## Zr2ZnAl3 [P63/mmc]
r2SCAN+rVV10 results
ratio of the second-greatest to the greatest of the three principal plasma energies: 0.75
share of sunlight that a flat surface absorbs: 44 %
transmittance of daylight through a film 10 nm thick: 20 %
plasmonic quality −ε1/ε2 at 1550 nm: 0.00
reflectance at 1550 nm: 63 %
contrast of the reflectance between polarisations at 1550 nm: 0 points

## rhombohedral indium iridium oxide In₆IrO₁₂ [R3̄, rhombohedral]
DFT (r2SCAN) results
bulk modulus: 170 GPa

## triclinic lanthanum magnesium molybdenum oxide La₄MgMo₂O₁₂ [P1̄, triclinic], temperature: 300
Boltzmann equation in the hybrid HSE06 results
remark: without scattering by spins
mean lattice thermal conductivity at 300 K by the Boltzmann equation in HSE06: 1.76 W/(m K)
lattice thermal conductivity in HSE06 at 300 K in the worst direction: 1.43 W/(m K)
ratio of the lattice thermal conductivity in HSE06 at 300 K in the best direction to that in the worst: 1.43

## rhombohedral silver bismuth telluride AgBiTe₂ [R3̄m, rhombohedral]
G0W0@r2SCAN results
lifetime of electrons at 2 eV by G0W0: 32.7 fs
inelastic mean free path of electrons at 2 eV by G0W0: 23.9 nm
inelastic mean free path of electrons at 5 eV by G0W0: 2.8 nm
lifetime of holes at 2 eV by G0W0: 25.3 fs
inelastic mean free path of holes at 2 eV by G0W0: 18.6 nm

## monoclinic Cs2 Se4 Si1 [C2/m, monoclinic]
DD-RSH-CAM with spin-orbit coupling results
theoretical excess of the least direct gap over the band gap by DD-RSH-CAM: 0.04 eV

## monoclinic aluminum tungsten oxide AlWO₄ [C2/m, monoclinic]
r2SCAN+U results
net magnetic moment: 0.0 μB/atom

## ZnCo2O4 [Fd-3m], temperature: 300
DFT (PBEsol) results
lattice thermal conductivity along c at 300 K by the Boltzmann equation in PBEsol: 49.94 W/(m K)

## orthorhombic palladium gallium germanide Pd₅Ga₂Ge [Pbam, orthorhombic]
DFT (r2SCAN) results
formation energy: -0.6 eV/atom